Relaxed structures from a DFT study of interstitial H near the interface of Al2O3 on In-terminated InAs(001)

They can include metastable forms and reference structures, such as a clean host or a free molecule. Learned potentials proposed many of the starting structures, and made any amorphous part.

A periodic cell (Al124As80H5In96O208, charge +1), relaxed in HSE06:
513
Lattice="12.2171 12.2171 0 -12.2171 12.2171 0 -0.1269 -0.2775 28.9809" pbc="T T T"
In 3.289 17.694 0.07
In -9.529 12.346 0.304
In 2.655 12.396 0.329
In -5.901 8.718 0.379
In -0.261 9.003 0.407
In -3.25 6.139 0.525
In 6.38 8.871 0.474
In 9.336 11.707 0.626
In 6.126 15.233 0.568
In -3.239 18.404 0.626
In -2.9 11.739 0.741
In -0.29 21.149 0.703
In -6.161 15.373 0.776
H 3.799 6.698 1.059
As 1.375 4.049 1.42
As 1.415 16.42 1.506
As 4.491 19.551 1.646
As 1.415 10.585 1.769
As 4.388 13.719 1.847
As 1.473 22.78 1.806
As 4.649 7.573 1.943
As 10.728 13.492 1.89
As -7.763 13.617 1.87
As -1.48 13.591 1.88
As -1.563 7.432 2.029
As -4.815 10.53 1.979
As 7.454 10.632 2.029
As 7.554 16.801 2.074
As -4.61 16.822 2.201
As -1.671 19.638 2.278
In 0.079 5.822 3.199
In 3.039 21.163 3.22
In 2.892 2.933 3.313
In 2.954 9.108 3.327
In 9.148 15.129 3.314
In 0.083 18.012 3.278
In -3.153 9.01 3.42
In 0.005 12.074 3.447
In 5.902 12.204 3.425
In 2.873 15.208 3.372
In -6.264 12.085 3.472
In -3.033 15.116 3.451
In 5.945 18.258 3.478
In 0.027 24.275 3.463
In 5.98 6.014 3.65
In 8.999 9.08 3.556
As -1.483 4.392 4.825
As 1.508 7.432 4.79
As 1.518 19.656 4.807
As 4.388 4.412 4.947
As -7.755 10.469 4.89
As -1.591 10.546 4.905
As 4.48 10.564 4.917
As -10.715 13.62 4.948
As -4.652 13.602 4.904
As 7.572 13.646 4.87
As -1.489 16.625 4.931
As 4.429 16.676 4.931
As -4.678 7.522 4.955
As 1.474 13.628 4.956
As -1.578 22.795 4.963
As 7.517 7.555 5.081
In -3.079 5.93 6.331
In -0.068 2.896 6.45
In -0.061 8.945 6.355
In -9.22 12.04 6.431
In -3.128 12.058 6.442
In 9.07 12.111 6.441
In -6.204 15.123 6.425
In 6.026 15.152 6.406
In -3.087 18.16 6.416
In -0.047 21.163 6.374
In 2.95 5.999 6.484
In -6.175 9.04 6.475
In 5.989 9.091 6.536
In 2.985 12.085 6.459
In -0.068 15.091 6.505
In 2.969 18.214 6.484
As -1.594 7.442 7.908
As 1.438 10.511 7.898
As -4.658 16.654 7.924
As 7.588 16.67 7.897
As -1.588 19.682 7.947
As 1.442 22.737 7.909
As 1.432 4.431 7.975
As 4.511 7.492 8.001
As -4.659 10.566 7.992
As 7.555 10.605 8.007
As -7.697 13.57 7.952
As -1.631 13.585 7.985
As 4.532 13.604 7.955
As 10.594 13.626 7.965
As 1.445 16.652 7.988
As 4.544 19.709 7.984
In -3.122 8.973 9.446
In -9.188 9.074 9.442
In -0.089 12.02 9.445
In -0.092 24.269 9.43
In -0.135 5.906 9.501
In 2.999 9.071 9.463
In -6.171 12.1 9.537
In -9.24 15.106 9.463
In -3.164 15.134 9.485
In 2.985 15.112 9.476
In 9.063 15.16 9.479
In -0.128 18.123 9.508
In -6.169 18.152 9.508
In 6.073 18.151 9.49
In -3.135 21.217 9.462
In 6.035 12.124 9.553
As 1.496 19.692 10.845
As 1.491 7.452 10.868
As 1.415 1.375 10.975
As -4.62 7.456 11.012
As -1.596 10.502 10.963
As -7.732 10.603 11.033
As 4.476 10.601 11.037
As 1.418 13.578 10.969
As -7.7 16.583 11.005
As 4.545 16.586 10.993
As -4.642 19.687 11.016
As -1.605 22.763 10.956
As -1.648 4.391 11.087
As -4.665 13.655 11.055
As 7.557 13.685 11.052
As -1.651 16.596 11.075
In 0.025 21.222 12.346
In 2.95 5.934 12.432
In 0.016 8.963 12.381
In 2.962 18.16 12.379
In -6.183 9.004 12.478
In 6.01 9.005 12.505
In -3.107 12.064 12.47
In 9.107 12.103 12.478
In -0.114 2.813 12.581
In -3.119 5.976 12.634
In -9.252 12.177 12.56
In 2.957 12.169 12.568
In -0.12 15.011 12.567
In -3.122 18.193 12.609
In -6.216 15.117 12.65
In 6.016 15.134 12.663
As -1.391 7.472 13.939
As 4.384 7.497 13.935
As -4.721 10.635 13.931
As 7.478 10.667 13.922
As 1.442 16.639 13.941
As -1.394 19.719 13.877
As 4.378 19.734 13.875
As 1.423 4.425 14.008
As 1.416 10.541 13.966
As 1.419 22.779 13.958
As -1.563 13.415 14.171
As 10.656 13.444 14.186
As -7.758 13.597 14.224
As 4.454 13.607 14.215
As -4.756 16.735 14.186
As 7.453 16.756 14.216
In 9.202 9.156 15.123
In -3.014 9.142 15.178
In -3.459 14.771 15.347
In 8.762 14.796 15.375
In 3.175 3.268 15.548
In -9.266 9.145 15.508
In 2.928 9.131 15.546
In 3.167 15.506 15.522
In 0.012 18.163 15.488
In -0.012 5.923 15.596
In 5.744 5.992 15.639
In 5.683 18.245 15.61
H -4.022 19.953 15.595
H -3.941 7.682 15.684
In -0.214 11.637 15.7
In -6.324 11.854 15.717
In 5.878 11.877 15.712
In -0.191 23.889 15.703
O -5.025 13.517 15.996
O 7.204 13.535 15.996
O -7.466 10.076 16.105
O 4.73 10.072 16.125
O -1.237 22.146 16.223
O -1.229 9.889 16.275
O 4.013 5.004 16.496
O 3.989 17.233 16.483
O -1.35 17.333 16.666
O -1.278 5.161 16.912
O -5.835 7.542 16.893
O 6.382 7.536 16.931
O 1.384 18.932 16.939
O 1.403 6.7 17.016
O 3.771 19.916 17.082
O 3.765 7.696 17.187
Al -7.054 8.755 17.208
Al 5.158 8.752 17.224
O -11.055 12.294 17.223
O 1.161 12.262 17.198
O -3.951 9.806 17.257
O 8.338 9.81 17.261
O 2.368 14.801 17.316
O 2.389 2.612 17.368
O -3.3 14.861 17.386
O 8.925 14.883 17.418
O 1.723 9.604 17.482
O -2.486 19.936 17.524
O 1.772 21.851 17.463
Al 3.043 6.078 17.578
Al -4.274 8.063 17.582
Al 7.951 8.083 17.567
Al 3.02 18.321 17.571
O -2.483 7.737 17.657
O -0.773 13.99 17.745
Al -2.441 18.156 17.659
O -0.751 1.823 17.796
Al -4.964 13.55 17.764
Al 7.266 13.568 17.762
O -4.079 17.531 17.758
Al -1.514 21.423 17.799
O -4.034 5.347 17.923
Al -2.404 5.977 17.875
Al -1.469 9.183 17.868
O -6.192 12.253 17.942
O 6.009 12.287 17.912
Al 0.906 13.874 17.896
Al 0.925 1.682 17.955
Al 1.341 20.29 18.083
Al 1.341 8.055 18.165
Al -10.358 11.15 18.377
Al 1.841 11.132 18.369
O -3.559 12.661 18.43
O 8.669 12.682 18.435
Al -3.576 10.935 18.532
Al 8.673 10.962 18.525
Al -4.024 15.983 18.522
Al -4.003 3.762 18.59
O -6.567 9.606 18.624
O 5.726 9.629 18.593
Al -2.245 13.961 18.667
Al 9.992 13.976 18.706
O -5.52 15.002 18.685
O 6.727 14.988 18.729
O -1.81 10.645 18.802
O 10.43 10.66 18.791
O -0.225 20.678 18.825
O -0.223 8.432 18.942
O -8.791 11.519 18.887
O 3.416 11.454 18.886
Al 2.904 15.326 18.939
O 2.591 17.06 18.915
Al 2.926 3.145 18.988
O 2.616 4.887 18.97
Al -7.129 11.228 19.011
Al 5.096 11.237 18.972
O 2.451 19.517 19.234
O -4.697 7.727 19.292
O 7.593 7.7 19.301
O 2.4 7.369 19.386
O 5.523 17.34 19.39
O -6.707 17.354 19.392
O -2.199 18.129 19.398
O 1.584 2.149 19.62
O -2.173 5.94 19.625
O 1.557 14.322 19.564
O 0.764 11.536 19.848
O -3.033 15.252 19.811
O -2.969 3.06 19.859
Al -5.81 6.479 19.881
Al 6.362 6.52 19.855
O 8.015 10.25 19.943
O -11.443 11.547 19.856
O -4.207 10.216 19.966
Al 5.758 15.749 20.004
Al -6.432 15.765 20.006
Al -1.047 11.518 20.131
Al 11.188 11.513 20.143
O 4.203 14.845 20.052
O -7.999 14.882 20.114
Al -5.671 9.123 20.189
Al 6.556 9.194 20.198
O 5.271 7.84 20.337
O -1.599 13.169 20.265
O 10.63 13.161 20.294
O 0.228 18.416 20.251
O 0.245 6.163 20.438
O -6.952 7.77 20.355
O -0.708 15.64 20.426
Al 1.927 17.906 20.37
Al 1.974 5.714 20.454
Al -1.102 17.293 20.466
Al -0.614 20.041 20.452
Al 3.558 20.098 20.501
O -0.645 3.387 20.581
Al -1.073 5.024 20.613
Al -0.585 7.813 20.599
Al 3.567 7.928 20.588
O 5.527 10.818 20.738
Al -3.188 18.905 20.706
O -6.7 10.74 20.803
O -2.334 20.433 20.858
Al -3.118 6.573 21.029
Al 0.785 15.018 20.985
Al 0.882 2.81 21.095
O -2.322 8.137 21.076
O -9.291 9.391 21.1
O -4.751 18.3 21.177
O -4.751 6.045 21.27
O 2.995 9.448 21.256
Al -2.139 14.623 21.304
Al -2.107 2.386 21.371
Al -3.325 9.721 21.443
Al 8.904 9.772 21.409
Al -10.7 12.158 21.404
Al 1.515 12.201 21.371
O 3.146 6.505 21.536
O -1.662 10.57 21.507
O 10.565 10.567 21.521
O -5.479 15.804 21.493
O 6.595 15.815 21.537
O 1.664 16.45 21.508
O 3.044 18.727 21.49
O 1.806 4.224 21.617
O -8.952 12.324 21.567
O 3.269 12.346 21.586
O -6.271 13.277 21.552
O 5.91 13.377 21.736
Al -7.965 13.842 21.65
Al 4.218 13.909 21.651
O -2.082 17.868 21.788
O -4.874 8.759 21.919
O 7.362 8.811 21.906
Al -8.205 10.635 21.903
Al 4.087 10.727 21.879
O 0.245 20.52 21.865
O -2.09 5.419 22.008
O 0.301 8.318 21.984
O 0.833 1.402 22.14
O 0.776 13.641 22.073
Al -5.712 11.701 22.255
Al 6.597 11.849 22.308
O -3.444 13.876 22.288
O 8.787 13.861 22.305
O 0.818 10.976 22.414
O -4.015 11.109 22.401
O 8.235 11.168 22.368
O 0.805 23.132 22.41
Al 1.67 9.403 22.512
Al -5.139 14.373 22.485
Al 1.67 21.524 22.487
Al -5.081 17.356 22.628
Al -5.242 5.08 22.704
Al 7.138 14.554 22.712
O 3.647 14.953 22.891
O -1.267 15.232 22.869
O -1.201 3.01 23.024
Al 4.134 6.389 22.968
O -8.178 14.848 23.029
O 5.197 17.349 23.032
O -6.852 17.358 23
Al 3.973 18.604 22.971
Al -0.815 10.815 23.056
Al -0.805 22.977 23.076
O -7.381 7.853 23.155
O 4.861 7.923 23.19
O 5.326 10.995 23.158
O -7.031 11.1 23.226
Al -5.673 8.071 23.349
Al 1.448 16.779 23.282
O 0.087 17.839 23.3
Al 1.709 4.609 23.415
Al 6.569 8.172 23.365
O -9.269 10.22 23.368
Al -3.264 12.417 23.396
Al 8.983 12.42 23.436
O -3.638 16.655 23.395
O -4.123 3.936 23.491
O 0.314 5.636 23.465
O 10.855 12.427 23.505
O -1.406 12.463 23.475
Al -1.783 17.191 23.473
Al -0.105 19.681 23.504
Al -1.426 4.969 23.638
O 2.956 10.455 23.612
Al -0.198 13.951 23.616
Al -0.157 1.684 23.665
O -5.107 12.82 23.69
Al 0.097 7.494 23.798
O 1.786 8.293 23.837
O 7.205 12.838 23.835
O 1.627 20.328 23.808
O -4.942 6.533 23.943
Al 4.638 15.913 23.921
O -4.948 18.851 23.91
Al -7.268 15.942 24.005
O 2.779 17.717 24.032
O 3.049 5.58 24.118
O -5.614 15.164 24.095
O -0.77 9.486 24.185
O 6.06 14.939 24.226
O 0.997 15.379 24.247
O -1.684 19.029 24.236
O -0.724 21.571 24.153
O 1.203 3.18 24.294
O -1.608 6.75 24.259
Al -8.308 11.139 24.439
Al 4.217 11.342 24.43
O -5.631 9.042 24.887
O 8.947 11.331 24.949
Al -3.905 15.865 24.949
O 6.57 9.105 24.955
O -3.38 11.468 24.991
Al 2.578 9.243 25.108
O 4.457 12.89 25.11
Al -3.843 3.635 25.174
O -8.796 12.594 25.154
O 0.528 13.176 25.244
O 0.48 1.024 25.295
O -2.137 4.24 25.292
Al -5.503 13.441 25.277
Al 6.427 13.516 25.34
O -2.171 16.444 25.286
Al 2.308 20.993 25.332
Al -4.779 10.45 25.466
Al 7.489 10.487 25.538
O 4.436 16.695 25.581
O 0.368 7.652 25.677
O -8.091 9.97 25.747
O -7.555 16.604 25.658
Al 3.292 18.037 25.739
Al -5.015 18.55 25.671
O 3.579 19.786 25.744
Al 3.786 6.019 25.805
Al -4.856 6.401 25.753
O 3.458 7.858 25.842
O 4.186 10.199 25.773
O -3.921 14.223 25.764
Al 1.273 14.708 25.847
O 1.426 22.515 25.85
Al 1.305 2.502 25.886
Al -0.312 9.399 25.898
O 8.148 14.252 25.924
Al -1.942 19.048 25.934
Al -0.255 21.54 25.896
Al -1.667 6.96 25.99
O 1.337 10.267 26.022
O -5.924 11.712 26.03
Al -7.043 8.396 26.068
Al 5.123 8.509 26.066
O -4.93 16.813 26.089
O -4.956 4.625 26.172
O 5.584 6.796 26.229
O 6.451 11.742 26.24
O 0.893 20.144 26.169
O -6.751 14.22 26.254
O -3.395 7.106 26.423
Al -11.522 11.832 26.359
Al 0.576 11.875 26.448
O -3.611 19.291 26.432
O -0.971 11.059 26.504
Al 9.702 11.189 26.542
Al -8.296 13.462 26.521
O -0.827 23.157 26.462
O -6.285 6.914 26.552
Al -2.671 11.329 26.624
Al 4.073 13.601 26.668
O 2.716 14.565 26.711
O -1.541 20.583 26.745
O 5.616 14.445 26.794
Al 5.654 16.246 26.757
Al -1.298 16.306 26.79
Al -1.278 4.106 26.856
O 2.386 5.639 26.917
O -1.489 8.496 26.927
O -3.845 9.99 26.895
O 8.434 9.969 26.936
O -9.477 14.676 26.907
Al -6.325 15.893 26.873
O -0.773 18.007 26.868
O -0.699 5.767 26.986
Al -7.211 10.914 26.999
O 0.202 15.434 27.014
O 0.267 3.254 27.075
Al 0.9 6.669 27.071
Al 5.102 10.989 27.102
O 2.252 17.842 27.15
Al 0.752 18.846 27.341
Al -3.566 14.238 27.525
Al 8.719 14.005 27.613
Al -3.128 8.586 27.685
O -6.71 9.388 27.652
O 5.515 9.374 27.666
O 9.465 12.408 27.733
Al -3.105 20.755 27.69
O -2.095 2.858 27.828
O -8.151 12.153 27.775
O 4.031 12.171 27.783
O -3.165 12.527 27.826
O -2.115 15.145 27.886
O -11.221 12.612 27.959
O 0.912 12.643 28.034
H -2.89 5.057 28.073
O -5.069 14.93 28.092
H -2.829 17.376 28.176
In 2.789 4.118 28.28
O -7.345 16.243 28.338
O 5.005 16.507 28.392
O 1.02 7.652 28.457
In -0.305 2.014 28.803
In -0.215 14.392 28.83
O -4.168 7.726 28.874
O -2.191 9.756 28.933
O 7.583 13.925 28.883
O 0.79 19.427 28.941
O -4.207 19.936 28.873
O -2.131 21.843 28.917

A periodic cell (Al124As80H5In96O208, net moment 1 μB), relaxed in HSE06:
513
Lattice="12.2171 12.2171 0 -12.2171 12.2171 0 -0.1269 -0.2775 28.9809" pbc="T T T"
In 3.299 17.699 0.02
In -9.488 12.395 0.329
In 2.661 12.373 0.345
In -5.872 8.738 0.422
In -0.228 8.985 0.489
In 6.144 15.161 0.508
In -3.205 6.176 0.607
In 6.218 8.748 0.571
In 9.16 11.858 0.624
In -3.291 18.414 0.61
In -0.313 21.298 0.561
In -2.853 11.72 0.737
In -6.072 15.442 0.799
As 1.556 3.675 1.2
H 0.713 4.94 1.385
As 1.408 16.466 1.477
As 4.347 7.249 1.599
As 4.469 19.577 1.627
As 1.461 10.561 1.812
As 4.392 13.72 1.848
As 1.461 22.838 1.803
As 10.684 13.548 1.882
As -1.462 13.597 1.876
As -7.762 13.728 1.887
As -4.816 10.587 1.984
As 7.366 10.621 1.998
As 7.523 16.789 2.025
As -1.615 19.691 2.139
As -1.559 7.47 2.153
As -4.616 16.897 2.297
In 3.13 8.973 3.191
In 3.016 21.203 3.211
In 2.875 15.239 3.344
In 9.125 15.181 3.332
In 0.053 18.062 3.267
In -3.034 15.136 3.445
In 5.925 18.258 3.449
In -0.007 24.323 3.444
In 2.935 3.02 3.45
In 5.841 6.224 3.5
In -3.179 9.066 3.462
In 9.011 9.105 3.455
In -6.289 12.147 3.463
In 0.024 12.07 3.451
In 5.895 12.191 3.455
In -0.001 5.995 3.62
As 1.505 19.687 4.802
As 1.568 7.625 4.931
As -7.778 10.515 4.879
As -1.606 10.599 4.939
As 4.447 10.551 4.9
As 10.615 10.604 4.93
As -4.669 13.645 4.911
As 1.477 13.659 4.941
As 7.555 13.673 4.874
As -1.496 16.658 4.921
As 4.416 16.696 4.928
As 1.447 1.458 4.96
As -1.61 4.412 4.967
As 4.415 4.557 4.978
As -4.72 7.538 4.951
As 7.509 7.597 5.002
In -3.177 5.974 6.426
In -0.067 9.056 6.445
In -9.256 12.082 6.422
In 2.973 12.09 6.443
In 9.05 12.127 6.435
In -6.222 15.19 6.415
In 6.006 15.165 6.415
In -3.132 18.203 6.37
In -0.075 21.2 6.357
In -0.108 2.928 6.513
In 2.927 6.061 6.549
In -6.211 9.068 6.466
In 6.005 9.123 6.501
In -3.153 12.106 6.457
In -0.068 15.122 6.493
In 2.953 18.238 6.478
As -1.621 7.49 7.933
As -7.723 13.617 7.934
As -4.671 16.703 7.925
As -1.62 19.709 7.924
As 1.418 22.763 7.905
As 1.4 4.478 8.015
As 4.527 7.552 8.024
As -4.684 10.588 7.989
As 1.434 10.599 7.973
As 7.537 10.632 8.017
As -1.641 13.632 7.988
As 4.511 13.612 7.955
As 10.559 13.629 7.996
As 1.437 16.676 7.99
As 7.519 16.68 7.959
As 4.523 19.729 7.99
In -9.219 9.089 9.437
In 12.1 12.06 9.443
In 2.952 2.917 9.468
In -0.168 5.959 9.539
In -3.15 9.005 9.464
In 9.063 9.023 9.461
In 3.001 9.113 9.489
In -6.206 12.128 9.513
In -0.111 12.092 9.49
In 2.97 15.124 9.478
In -3.182 15.174 9.477
In 9.032 15.174 9.51
In -6.18 18.194 9.518
In -0.157 18.153 9.486
In 6.021 18.169 9.534
In 6.012 12.144 9.569
As 1.471 19.701 10.845
As 1.466 7.512 10.9
As 1.392 1.391 10.977
As -4.641 7.473 11.029
As 7.56 7.504 11.036
As -1.617 10.53 10.973
As -7.752 10.618 11.022
As 10.59 10.556 10.975
As 1.408 13.626 11.008
As -4.694 13.681 11.032
As -7.728 16.622 11.004
As 4.512 16.587 11.026
As -1.674 4.414 11.111
As 4.454 10.642 11.085
As 7.528 13.698 11.086
As -1.667 16.63 11.07
In 2.924 5.97 12.44
In 0.015 9.042 12.432
In -3.146 12.084 12.448
In 2.918 18.156 12.392
In 0.006 21.229 12.351
In -6.214 9.014 12.476
In 5.991 9.033 12.529
In 9.085 12.115 12.501
In -9.278 12.181 12.546
In -0.137 2.823 12.589
In 2.904 12.183 12.623
In -6.245 15.14 12.624
In -0.145 15.057 12.58
In -3.136 18.215 12.607
In -3.143 5.998 12.663
In 5.984 15.14 12.703
As -4.735 10.635 13.923
As -1.397 19.715 13.888
As 4.343 19.738 13.869
As 1.414 4.428 14.008
As -1.388 7.49 13.951
As 4.362 7.52 13.963
As 7.475 10.671 13.961
As 1.437 16.634 13.983
As 1.41 22.78 13.962
As 1.318 10.651 14.065
As -1.609 13.442 14.135
As 10.641 13.455 14.21
As -7.771 13.595 14.197
As -4.787 16.753 14.165
As 7.425 16.772 14.246
As 4.423 13.616 14.266
In 9.223 9.162 15.132
In -3.012 9.163 15.18
In -3.509 14.774 15.3
In 8.746 14.815 15.4
In 3.172 3.255 15.53
In -9.292 9.128 15.518
In 2.909 9.191 15.523
In 0.01 18.168 15.507
In -0.02 5.916 15.601
In 5.744 5.996 15.646
In 3.127 15.487 15.608
In 5.612 18.239 15.617
H -4.014 19.968 15.624
H -3.94 7.689 15.687
In -6.352 11.842 15.681
In 5.865 11.884 15.739
In -0.198 23.881 15.707
In -0.323 11.811 15.873
O -5.059 13.518 15.987
O 7.197 13.543 16.025
O -7.491 10.071 16.112
O 4.719 10.066 16.161
O -1.219 22.129 16.245
O -1.243 9.939 16.29
O 4.028 4.973 16.484
O 3.945 17.229 16.53
O -1.342 17.304 16.673
O -1.307 5.155 16.902
O -5.848 7.526 16.88
O 6.39 7.53 16.948
O 1.412 6.647 17.031
O 1.355 18.934 16.98
O 3.765 19.898 17.071
O 3.778 7.653 17.237
Al -7.065 8.74 17.197
Al 5.149 8.732 17.247
O -3.991 9.793 17.238
O 1.29 12.245 17.205
O -11.057 12.291 17.23
O 8.39 9.801 17.287
O -3.223 14.845 17.326
O 2.407 2.601 17.364
O 2.304 14.81 17.4
O 8.924 14.896 17.448
O 1.743 9.556 17.47
O -2.467 19.911 17.529
O 1.757 21.842 17.47
Al 3.062 6.037 17.566
Al -4.283 8.047 17.554
Al 7.969 8.078 17.56
O -0.784 13.666 17.613
Al -2.449 18.13 17.645
Al 2.989 18.326 17.626
O -2.484 7.733 17.653
Al -5.011 13.502 17.746
O -4.084 17.486 17.702
O -0.737 1.842 17.818
Al 7.265 13.566 17.789
Al -1.525 21.418 17.827
Al -2.411 5.973 17.887
Al -1.438 9.154 17.854
O -6.244 12.235 17.924
O 6.024 12.273 17.945
Al 0.939 1.682 17.956
O -4.044 5.349 17.985
Al 0.902 13.802 17.973
Al 1.308 20.294 18.117
Al 1.37 8.011 18.165
Al -10.369 11.14 18.377
Al 1.898 11.076 18.353
O -3.588 12.614 18.373
Al -3.571 10.892 18.516
Al 8.69 10.971 18.543
O 8.677 12.691 18.455
Al -3.995 15.935 18.462
Al -4.013 3.756 18.632
O -6.589 9.578 18.626
O 5.778 9.608 18.597
Al -2.251 13.874 18.578
O -5.511 14.981 18.633
Al 10.002 13.987 18.721
O -1.812 10.598 18.799
O 10.447 10.683 18.792
O 6.722 14.978 18.761
O -0.206 8.394 18.932
O 3.455 11.371 18.926
O -8.811 11.491 18.933
O -0.234 20.705 18.887
Al 2.962 3.123 18.982
O 2.65 4.864 18.974
Al -7.147 11.198 18.998
Al 5.137 11.204 19.006
Al 2.792 15.314 19.049
O 2.55 17.06 18.978
O 2.46 19.541 19.234
O -4.707 7.726 19.272
O 7.639 7.67 19.305
O 2.393 7.348 19.421
O -6.681 17.328 19.381
O 5.506 17.334 19.397
O -2.261 18.075 19.388
O 1.623 2.127 19.621
O -2.14 5.946 19.631
O 1.449 14.296 19.646
Al 6.385 6.495 19.84
O 0.802 11.463 19.814
O -3.082 15.117 19.756
O -2.952 3.071 19.888
Al -5.795 6.46 19.865
O -11.429 11.537 19.869
O -4.199 10.196 19.964
O 8.047 10.241 19.957
Al -6.386 15.741 19.986
Al 5.715 15.738 20.01
Al -0.999 11.455 20.104
Al 11.203 11.519 20.145
O 4.161 14.83 20.079
O -7.957 14.852 20.106
Al -5.663 9.1 20.177
Al 6.594 9.173 20.214
O -1.559 13.107 20.179
O -0.729 15.669 20.163
O 5.304 7.817 20.321
O 10.637 13.16 20.304
O 0.207 18.453 20.265
O 0.267 6.118 20.435
O -6.941 7.748 20.377
Al -1.107 17.301 20.436
Al 1.87 17.867 20.43
Al 2.001 5.695 20.456
Al -0.595 20.073 20.543
Al 3.566 20.07 20.506
O -0.614 3.359 20.576
Al -1.056 4.989 20.6
Al -0.568 7.766 20.59
Al 3.603 7.891 20.58
Al -3.195 18.933 20.666
O -6.677 10.727 20.787
O 5.579 10.772 20.767
O -2.326 20.447 20.856
Al 0.915 2.797 21.09
Al -3.093 6.536 21.05
O -2.31 8.105 21.09
Al 0.554 14.968 21.139
O -9.242 9.375 21.165
Al -2.123 14.54 21.178
O -4.738 18.297 21.177
O -4.737 6.031 21.262
O 3.046 9.402 21.264
Al 1.612 12.11 21.32
Al -2.086 2.374 21.392
Al -3.299 9.689 21.428
Al 8.936 9.77 21.425
Al -10.655 12.149 21.392
O 3.191 6.469 21.532
O -1.62 10.524 21.484
O 10.611 10.563 21.523
O -6.203 13.258 21.515
O -5.428 15.785 21.472
O 6.571 15.808 21.538
O 3.032 18.702 21.486
O 1.844 4.2 21.623
O -8.903 12.291 21.611
O 3.356 12.269 21.576
Al -7.902 13.818 21.639
O 1.519 16.443 21.565
O 5.928 13.361 21.744
Al 4.217 13.874 21.669
O -2.046 17.923 21.782
O -4.871 8.76 21.927
O 7.398 8.798 21.918
Al -8.151 10.611 21.908
Al 4.144 10.661 21.919
O -2.066 5.376 22.006
O 0.329 8.26 21.976
O 0.263 20.521 21.955
O 0.874 1.384 22.123
O 0.99 13.514 22.102
Al -5.64 11.685 22.203
Al 6.626 11.837 22.32
O -3.358 13.889 22.316
O 8.8 13.86 22.323
O 0.871 10.895 22.369
O -3.951 11.105 22.373
O 8.272 11.164 22.385
O 0.879 23.136 22.435
Al 1.711 9.334 22.494
Al -5.076 14.359 22.464
O -0.919 14.959 22.477
Al 1.678 21.509 22.473
Al -5.05 17.357 22.623
Al -5.262 5.069 22.692
Al 7.137 14.547 22.71
O 3.663 14.931 22.902
O -1.163 2.985 23.023
Al 4.173 6.368 22.965
Al -0.755 10.739 23.027
O -8.086 14.799 23.035
O -6.814 17.336 22.989
O 5.178 17.354 23.029
Al 3.944 18.602 22.973
Al -0.759 22.983 23.073
O -7.396 7.853 23.172
O 4.902 7.904 23.17
O 5.378 10.971 23.192
O -6.952 11.076 23.191
Al -5.677 8.057 23.349
Al 1.362 16.781 23.331
Al 1.741 4.583 23.421
Al 6.605 8.168 23.383
Al -3.193 12.391 23.392
O -3.577 16.697 23.372
O -4.135 3.93 23.475
O 0.341 5.603 23.478
O -9.212 10.208 23.509
O -1.335 12.38 23.478
Al 9.009 12.42 23.456
O 10.888 12.427 23.493
Al -1.863 17.501 23.543
O 0.021 17.87 23.468
Al -1.398 4.941 23.637
O 3.009 10.416 23.617
Al -0.041 13.788 23.568
Al -0.104 1.656 23.652
O -5.057 12.809 23.662
Al 0.123 7.468 23.805
O 1.826 8.25 23.834
O 7.22 12.832 23.844
Al 0.001 19.717 23.808
O 1.789 20.334 23.776
O -4.95 6.52 23.938
Al 4.629 15.912 23.923
O -4.917 18.844 23.927
Al -7.205 15.924 24.004
O 2.741 17.72 24.028
O 3.092 5.549 24.115
O -5.528 15.17 24.07
O -0.718 9.426 24.173
O 6.059 14.943 24.238
O 0.985 15.331 24.248
O -0.673 21.611 24.169
O 1.24 3.131 24.274
O -1.587 6.721 24.251
O -1.809 19.14 24.307
Al -8.148 11.236 24.431
Al 4.252 11.328 24.451
O -5.614 9.024 24.895
Al -3.835 15.856 24.911
O 6.604 9.106 24.97
O 8.987 11.342 24.974
O -3.346 11.446 24.983
Al 2.647 21.252 25.034
Al 2.622 9.216 25.1
O 4.468 12.892 25.113
O 0.6 0.917 25.232
Al -3.857 3.626 25.158
O -8.742 12.625 25.159
O 0.627 13.103 25.23
O -2.084 16.381 25.192
O -2.148 4.221 25.264
Al -5.431 13.437 25.253
Al 6.422 13.509 25.34
Al -4.742 10.427 25.458
Al 7.511 10.511 25.546
O -7.484 16.598 25.649
O 4.422 16.734 25.573
Al -4.853 6.383 25.749
O 0.407 7.619 25.677
O -8.013 10.024 25.725
O -3.86 14.211 25.744
Al 3.273 18.095 25.713
Al -4.957 18.564 25.696
O 0.408 19.785 25.699
O 3.575 19.861 25.749
Al 3.842 6.014 25.797
O 3.512 7.843 25.829
O 4.212 10.192 25.795
Al 1.297 14.671 25.841
Al 1.358 2.423 25.855
Al -0.277 9.353 25.897
O 8.138 14.246 25.913
Al -0.231 21.487 25.907
O 1.469 22.314 25.941
Al -1.662 6.919 25.983
O 1.373 10.218 26.025
O -5.892 11.704 25.996
Al -1.901 19.163 26.04
Al -7.005 8.388 26.112
Al 5.168 8.504 26.105
O -4.843 16.81 26.066
O -4.959 4.613 26.168
O 5.629 6.784 26.239
O 6.452 11.752 26.244
O -6.68 14.223 26.218
Al -11.434 11.737 26.328
O -3.391 7.074 26.419
O -0.765 23.138 26.437
O -0.931 11.022 26.485
Al 0.624 11.825 26.454
Al -8.226 13.483 26.531
O -3.601 19.344 26.505
O -6.287 6.886 26.553
Al 9.761 11.164 26.571
Al -2.628 11.295 26.618
Al 4.082 13.588 26.681
O 2.741 14.574 26.714
Al -1.288 16.272 26.745
Al 5.637 16.262 26.744
Al -1.268 4.058 26.812
O 5.621 14.454 26.812
O 2.426 5.632 26.897
O -0.666 5.707 26.941
O -1.483 8.461 26.893
O -3.82 9.97 26.889
O -9.423 14.684 26.866
Al -6.227 15.888 26.857
O -1.566 20.687 26.89
O 0.21 3.106 26.976
O 8.421 10.026 26.967
Al -7.149 10.929 27.025
O 0.22 15.416 26.985
O -0.896 17.974 27.008
Al 0.916 6.634 27.07
Al 5.127 10.972 27.134
O 2.209 17.879 27.1
Al 0.682 18.849 27.181
Al -3.523 14.21 27.514
Al 8.727 13.993 27.581
Al -3.1 8.564 27.684
O -6.677 9.389 27.66
O 5.539 9.363 27.696
O 9.598 12.459 27.706
O -2.15 2.902 27.825
O -8.084 12.175 27.785
O 4.047 12.163 27.795
O -3.122 12.5 27.808
Al -3.174 20.829 27.795
O -11.154 12.544 27.902
O -2.09 15.135 27.861
O 0.936 12.629 28.025
O -5.021 14.894 28.085
In 2.937 4.133 28.229
H -2.769 5.139 28.165
H -3.089 17.274 28.169
O -7.227 16.261 28.305
O 5.004 16.503 28.385
O 0.974 7.594 28.472
O 0.854 19.845 28.547
In -0.375 1.846 28.669
In -0.19 14.397 28.82
O -4.152 7.732 28.881
O -2.152 9.734 28.918
O 7.599 13.766 28.864
O -4.262 19.986 28.959
O -2.224 21.985 28.978
